crystal  symmetry  case  method  E_surf [J m⁻²]
FeCo5Pd  No. 160  (11-20) facet, thickness t = 6.3 Å  DFT-PBEsol  2.48